Within r2SCAN+rVV10, the reaction SiH4(g) → SiH3* + H* (dissociative adsorption) at neighbouring atoms of two dimers in one row (bare Ge and bare Ge) on unpassivated, adsorbate-free Si(001) surface, 2×1 (2.36 nm² cell) (remark: this method missed its lab check on barriers; a state with two lone dangling bonds may have a lower, spin-polarized form) is found to have an Ea from the adsorbed state of 0.55 eV, an ETS relative to separated reactants of 0.18 eV, a backward reaction barrier of 1.71 eV and an overall energy barrier (largest rise from any state to a later one) of 0.55 eV.
Mo(PF)_ads → Mo_ads + PF_ads on molybdenum (110) was studied in optB88-vdW//rev-vdW-DF2 (remark: this method puts whole depositions too far uphill), where its surface reaction energy ΔE, each adsorbate in its own cell equals -0.04 eV.
an M-phase (P21/c) Hf0.5Zr0.5O2 (100) film with 6 layers of metal ions and vacuum on both sides (Hf and Zr in alternate planes, with 1 HF taken up on each face per 27 Å² cell) was studied in one-shot HSE06 on r2SCAN+rVV10 orbitals and geometries (remark: not checked against measurements; sensitive to the arrangement of H), where its shift in bulk-based ionization potential from the bare-slab value (averaged over both surfaces) equals 0.46 eV.
A Cl atom (in Cl4W; bonded to W; Cl-W 2.29 Å; one of 2 alike) of the adsorbed product of the step O-H* + WCl5 → O-WCl4* + HCl on α-cristobalite SiO2(101) with 4.9 single silanols per nm² (coverage 0.61 per nm²) was studied in PBEsol ΔSCF on r2SCAN+rVV10 geometries (remark: not checked against measurements; the product may have lower forms), where its Cl 2p3/2 core-electron binding energy shift (ΔCEBE) relative to Cl bound to H in an isolated HCl molecule equals -2.50 eV.
Within PBE0-D3(BJ)/SMD//B3LYP-D4 with no outer waters, the aqueous conversion of [Sc(C5H7O2)(H2O)5]²⁺ (capped trigonal prismatic, singlet, ligand bound by 2 carbonyl O) to [Sc(C5H7O2)(H2O)4]²⁺ (octahedral, singlet, ligand bound by 2 carbonyl O) (balanced by liquid water; ligand, in any protonation state: acetylacetonate) (remark: not checked against measurements) is found to have a standard Gibbs energy change at 25 °C of -7.9 kJ mol⁻¹.
dissociative ionization of gaseous POCl3 into POCl2 + Cl⁺ + 2 e⁻ by electron impact was studied in r2SCAN-D4//ωB97X-D3(BJ) (remark: not checked against measurements), where its thermochemical reaction threshold ΔE(0 K) equals 16.59 eV.
Within HSE06 on r2SCAN geometries, an In atom (bonded to 6 O at 2.13 to 2.37 Å) in amorphous InGaZnO_x (In/Ga/Zn molar ratio 5/1/3) (defect-free, quenched sample 1) (remark: such values missed their lab check, which had only other elements; a learned potential made the glass) is found to have a nuclear quadrupole interaction constant C_Q(¹¹⁵In) of 196 MHz.
initially bare GaN(10-10), after adsorbing 1.0 HF per nm² (0.99 nm² cell) was studied in HSE06//r2SCAN+rVV10, where its valence band edge of the top half of the slab, referenced to the vacuum level equals -6.78 eV and its lowest unoccupied eigenvalue of the upper half of the slab, aligned to the vacuum level equals -3.90 eV.
SiH2Cl2 adsorbed on the hydroxylated monoclinic ZrO2 (-111) surface (4.5 bridging OH/nm²) (coverage 0.75 per nm², intact) was studied in r2SCAN+rVV10 (remark: at best metastable, as a reacted form is lower in r2SCAN+rVV10; a bond of the surface opens), where its Q_Bader(adsorbate), net equals 0.10 e and its vacuum level shift ΔE_vac due to adsorption equals 1.04 eV.
Within r2SCAN+rVV10, the reaction O-H* + Ru(EtCp)(NC4H4) → O-Ru(EtCp)* + pyrrole (Ru(EtCp)(NC4H4) = (ethylcyclopentadienyl)(pyrrolyl)ruthenium) on amorphous Ta2O5 surface with an OH density of 4.7 nm⁻² (1.27 nm² cell) (remark: this method missed its lab check on barriers; a lower path may exist; one patch of a glass that a learned potential made; the slab has a lower form) is found to have an activation barrier relative to the adsorbed state of 1.23 eV and an ETS relative to the separated reactants of -0.72 eV.
Within LAK, BaRh2P2 (space group I4/mmm) (r2SCAN structure) is found to have a G/A (ballistic) across (001) of 0.413 ×10¹⁵ S/m², a G/A (ballistic) across (100) of 0.568 ×10¹⁵ S/m², a G/A (ballistic) across (110) of 0.609 ×10¹⁵ S/m², a G/A (ballistic) across (101) of 0.565 ×10¹⁵ S/m² and a G/A (ballistic) across (111) of 0.605 ×10¹⁵ S/m².
Within ωB97M-V/SMD//B3LYP-D4 with 12 explicit outer waters, the aqueous [CoBr(H2O)5]⁺ ion (octahedral, quartet) is found to have a total IAO charge on the outer water molecules of 0.38 e.